Calculated properties

SnGeSiN4 [Pm], +1% biaxial strain in the (001) plane by PBE+D3(BJ) → computed VBM–CBM gap 1.5 eV
rhombohedral ordered Hg0.5Zn0.5S [#160] by MACE-MPA-0+D3(BJ) (machine-learned potential) → compression modulus 65 GPa
monoclinic GaAlO3 [#8], (001)-plane biaxial strain: +1.5% by DFT-PBEsol → atomic volume 10 Å³/atom
monoclinic ordered GeS0.5Se0.5 [#11], under uniaxial strain of -2.4% in the [100] direction, other dimensions fixed by rev-vdW-DF2 → effective mass of electrons 0.22 m₀